Simulation summary

1. ordered Cd0.75Zn0.25O (space group Pmn2_1), Sb_Zn center, 1 in 4: PET-OMat-S (machine-learned potential) substitution energy 1.0 eV
2. AsTeS2 (space group P1), Ge_As center (site 1 of 2), 1 in 8: AM05 (remark: doubtful: it includes the strain energy of another functional's geometry) substitution energy 0.5 eV
3. ordered Ga0.75Al0.25P (space group C222_1), Pb_Al center, 1 in 8: r²SCAN+rVV10 substitution energy 3.0 eV
4. Hf6PtAl2 (space group P-62m), Cd_Al center, 1 in 6: r²SCAN+SOC (remark: doubtful: it includes the strain energy of another functional's geometry) substitution energy 1.4 eV